DFT results

compound & space group & theory & calculated band gap [eV] \\
\hline
In2SiS3 & P-1, triclinic & HSE06 & 2.18 \\
Pb5Bi2S8 & P-3m1 & HSE06 & 0.93 \\
Hf7SiO16 & P1, triclinic & HSE06 & 6.08 \\
LiTlHPO3 & C2, monoclinic & HSE06+D3 & 5.12 \\